Computed values

NaAgCdSeS [P3m1], superlattice with 3/3 periodicity
functional: DFT (r2SCAN)
mean atomic volume: 23 Å^3/atom

ordered InSe$_{0.5}$S$_{0.5}$, free-standing 2D crystal
functional: rev-vdW-DF2
calculated lowest direct bandgap: 1.678 eV